First-principles data

Compound; Space group; Case; Functional; Result; measured
Mg3Y3IrSi2; P-62m; -; PBEsol; bulk modulus B0 82 GPa; -
Mg4Rh3Ir; R-3m; -; r2SCAN; calculated energy gap 0.00 eV; -
TiO; P-62m; -; HSE12; calculated energy gap 0.00 eV; -
Ti2NbGe6; C222; -; PBEsol; E_f -0.50 eV per atom; -
TaNbCuAl3; R3m; under uniaxial strain of +2% in the [1-100] direction, other dimensions fixed; PET-MAD-S 1.6 (machine-learned potential); "strain energy 5.362 meV/atom; uniaxial tensile stress (negative in compression) 5.591 GPa"; -
Sc2O2S; Immm; -; LDA; E_f -3.38 eV per atom; Sc2O2S (hexagonal, P63/mmc): formation enthalpy -1828 kJ/mol (298 K)
Sr2Ca2SbBiO; I4mm; -2% [001] uniaxial strain; r²SCAN+D4+SOC; "strain energy 2.863 meV/atom; uniaxial tensile stress (negative in compression) -1.685 GPa"; -
In3PAs2; I-4m2; -; PBEsol; E_f -0.19 eV per atom; -